Computed values

Formula; Symmetry; System; Theory; Remark; Result
Ba3SnRuO7; I4mm; -; PBEsol+DMFT at 600 K; -; magnetic ions' share of the states at the poorer edge of the gap by DMFT, taken as 0 if there is no gap or a wide band sets it 0.00 %
Fe3Ni4Al; I4/mmm, no. 139; -; r²SCAN; -; "shear modulus 85 GPa; Young's modulus 220 GPa"
Ni5Si3; P63/mcm; -; r²SCAN; -; magnetic moment 0.00 μB/atom
Ho2NiSi; Amm2, no. 38; double counting: fixed, bands: r2scan, kelvin: 600; r2SCAN+DMFT at 600 K with a fixed double counting; 4f levels left out; magnetic ions' share of the states at the poorer edge of the gap by DMFT, taken as 0 if there is no gap or a wide band sets it 0.00 %